First-principles data

Compound; Space group; System; Theory; Remark; Result
CaLa₂Ir; R3m, rhombohedral; at a pressure of 2 GPa; r²SCAN+SOC; -; "density of states within about 0.2 eV of the Fermi level 1.034 states/eV per atom; mean Fermi velocity 3.033 10⁵ m/s"
GaSiSb; P-3m1; -; SevenNet-l3i5 (machine-learned potential); -; "elastic constant C44 18.10 GPa; Poisson's ratio (Hill average) 0.325; Vickers hardness (empirical estimate) 3.046 GPa; longitudinal speed of sound in a polycrystal 4.063 km/s; transverse speed of sound in a polycrystal 2.071 km/s; elastic Debye temperature 233.7 K"
LuBiO₄; C2/c, monoclinic; -; GGA-PBEsol; -; mean electron mass 0.24 m_e
Zn₅S₄Te; P3m1, trigonal; uniaxial [11̄00] strain of -2%; r²SCAN; without LO-TO splitting; top optical phonon 342 cm-1
Sr2Cu2In; Immm; -; r²SCAN; -; "density 5.426 g/cm³; mean distance to the nearest neighbour 2.872 Å; lattice constant a 4.436 Å; lattice constant b 6.020 Å; lattice constant c 9.560 Å; mean distance from the In site to its 4 nearest neighbours 2.810 Å"
Ga5AlN4Sb2; Pmm2; -; LDA; -; density of states within about 0.4 eV of the Fermi level 0.143 states/eV per atom
SrBeAsH; P3m1; -; r²SCAN-L; -; computed band gap 1.80 eV
WMoS₄; R3m, rhombohedral; -; vdW-DF-C09; without LO-TO splitting; top optical phonon 467 cm-1
ScPtAg; I4mm; -; PET-OMat-S (machine-learned potential); -; lowest optical phonon at the zone centre (negative if imaginary) 99.13 cm⁻¹
CuTlGeS4; I-4; -; GGA-PBEsol; -; energy of formation -0.30 eV/atom
GaGe₂P; I4̄2d, tetragonal; -; HSE12; -; computed smallest direct gap 1.418 eV
InGaSb2; R3m; -; r²SCAN; without LO-TO splitting; top optical phonon 214 cm-1
Sr₄MgSe₅; R3̄m, rhombohedral; -; HSE06; -; computed band gap 3.02 eV
MgCuZn2; Cmmm; -; MACE-MPA-0 (machine-learned potential); -; energy of formation -0.07 eV/atom
KNa₂POS₃; Cm, monoclinic; at a pressure of 1 GPa; r²SCAN; -; "lattice constant a 7.640 Å; lattice constant b 9.520 Å; lattice constant c 5.691 Å; density 2.241 g/cm³; mean distance to the nearest neighbour 2.095 Å; shortest distance from P to its first shell of neighbours 1.531 Å"
Zr₄V₄Al₃Ga; Amm2, orthorhombic; -; HSE12+SOC; -; computed band gap 0.00 eV
Mo₃WN₄; P6̄m2, hexagonal; uniaxial [112̄0] strain of -0.8%; revTPSS; -; computed band gap 0.00 eV
B2 NiMn; Pm-3m; -1.6% uniaxial strain along [110]; PET-OMat-S (machine-learned potential); -; "energy relative to the unstrained cell 1.064 meV/atom; uniaxial stress, positive in tension -1.551 GPa"
Cd₃Se₂Te; P3m1, trigonal; -; PET-OMat-S (machine-learned potential); -; lowest optical phonon at the zone centre (negative if imaginary) 26.30 cm⁻¹
ZnLi₃; Pm3̄m, cubic; -; GGA-PBEsol; -; energy of formation -0.06 eV/atom
Zn4Hf4BiSb3; I4mm; -; BEEF-vdW; doubtful: it includes the strain energy of another functional's geometry; energy of mixing from ZnHfBi and ZnHfSb in the P4/nmm structure 5.754 meV/atom
Al₂B₄N₃P₃; C222, orthorhombic; -; GGA-PBEsol; -; computed smallest direct gap 0.469 eV
HfZrS2Te2; Cm; -; r²SCAN+D3(BJ); -; energy of formation -1.45 eV/atom
Co₂SbAsTe₂; P2₁, monoclinic; -; r²SCAN; -; computed smallest direct gap 0.535 eV
GaAlPBi; Pmm2; on the lattice of GaAlPSb; r²SCAN; -; "mean distance to the nearest neighbour 2.459 Å; mean distance from the Bi site to its 4 nearest neighbours 2.637 Å"
HfRu₂P₂; I4/mmm, tetragonal; -; HSE06; -; bulk modulus 246 GPa
MgZn₂O₃; P3m1, trigonal; +1% (0001) biaxial strain; optB88-vdW; -; "energy relative to the unstrained cell 1.591 meV/atom; mean in-plane stress, positive in tension 2.134 GPa"
InGaSSe; P63mc; +2.25% shear strain between [1-100] and [0001]; MACE-MPA-0+D3(BJ) (machine-learned potential); without LO-TO splitting; top optical phonon 286 cm-1
RbBrF₆; R3̄m, rhombohedral; +3% (101̄0) biaxial strain; AM05; -; computed band gap 4.15 eV
PtAgBi₂; P3̄m1, trigonal; -; PET-OMat-S (machine-learned potential); -; volume 25.3 Å³/atom
InBiV₂O₈; I4̄m2, tetragonal; -; GGA-PBEsol; -; volume 13.2 Å³/atom
Sr4BaTe5; I4/mmm; -; GGA-PBEsol; -; static permittivity 12.1